Simulation summary

| Crystal | System | Theory | Remark | Y 3d5/2 binding energy shift relative to the substrate peak [eV] |
|---|---|---|---|---|
| bare bixbyite Y2O3(111) | surface Y atom (bonded to 5 O, and to 2 O of the adsorbate; 1.1 Å below the adsorbate-free surface's top heavy atom) beside reacted acetylacetone (enol) (split into C5H7O2 (on Y) and H (on O)), coverage 0.52 per nm² | PBEsol ΔSCF on r2SCAN+rVV10 geometries | its lab check passed, but had no case like this; other products may be lower; less sure for a transition metal in a compound | 0.31 |